Q: What does HSE06 on r2SCAN geometries give for 3C-SiC (F-43m) with N on 1.56% of the C sites (7.6×10²⁰ cm⁻³) (periodic array of neutral dopants, at the undoped r2SCAN lattice, no spin-orbit coupling) (remark: not checked against measurements)?
A: The M<sub>rms</sub>·V<sub>cell</sub> for dopant scattering of electrons (q = 1.44 Å⁻¹, states 0.00 eV from E<sub>c</sub>) is 54 eV Å³.

Task: estimate the r2SCAN-D4//ωB97X-D3(BJ) result for dissociative ionization of gaseous Ir(CO)<sub>3</sub>(NO) by electron impact to give Ir(CO)<sub>2</sub>(NO) + CO⁺ + 2 e⁻ (remark: not checked against measurements).
Answer: thermochemical threshold at 0 K 15.44 eV

Task: estimate the rev-vdW-DF2 result for AlH(CH<sub>3</sub>)<sub>2</sub>* + TaBr<sub>5</sub>* -> AlH(CH<sub>3</sub>)<sub>2</sub>Br* + TaBr<sub>4</sub>* on Al-terminated Al<sub>3</sub>Ta (110) (remark: further bonds break past the saddle).
Answer: tantalum-bromine distance in the activated complex (bond being broken) 3.54 Å, aluminum-bromine distance in the activated complex (bond being formed) 3.39 Å, magnitude of the imaginary frequency at the transition state in the rigid-slab approximation 36 cm^-1, net QTAIM charge on the adsorbate in the transition state -3.16 e and change in forward activation energy on including zero-point energy 0.00 eV

Q: What does scalar-relativistic r2SCAN give for an isolated pair of neutral Cs and Pb atoms (lowest electronic state found, the interaction energy over the bare nuclei's repulsion) (remark: not checked against measurements)?
A: The screening function at an interatomic distance of 0.9 Å is 0.00854, the screening function at an interatomic distance of 1 Å is 0.00607 and the screening function at an interatomic distance of 1.1 Å is 0.00435.